First-principles data

Crystal  Symmetry  Case  Method  Remark  Result
ZnTe  F-43m  Ti on Zn's site, in its lowest form at each charge  DD-r²SCAN  not checked against measurements  relaxation volume ΔV_rel of the +1 charge state, Fermi energy at the valence band edge 13.0 Å3; V_rel (q = +1, EF = CBM) 29.9 Å3; biaxial strain coefficient of the defect formation energy ((001) plane, tensile positive), lowest value over all orientations, charge state +1, Fermi energy at the valence-band edge -44 meV/%; maximum dE_f/dε over defect orientations for biaxial tensile strain in the (001) plane, q = +1, EF at the VBM -25 meV/%; strain derivative of the defect formation energy for uniaxial stress along [110] (tensile strain positive), charge state +1, EF at the VBM, minimum over defect orientations -22 meV/%; upper limit over orientations of the formation energy vs. tensile strain slope, uniaxial stress along [110], charge +1, Fermi energy at the valence band edge -13 meV/%
beta-Ga2O3  -  Fe_Ga–F_O pair, in its lowest form at each charge  r²SCAN  not checked against measurements  relaxation volume ΔV_rel of the +1 charge state, Fermi energy at the valence band edge 2.9 Å3; V_rel (q = +1, EF = CBM) 10.1 Å3